r2SCAN meta-GGA predicts that monoclinic ZnBr3 (C2, No. 5) (remark: without LO-TO splitting) has a highest-frequency Γ mode without LO–TO splitting of 223 1/cm. r2SCAN meta-GGA gives trigonal Ca2CoZnO2Se2 (P3m1, No. 156) (remark: not the ground state) a cell volume per atom of 18.5 A^3/atom.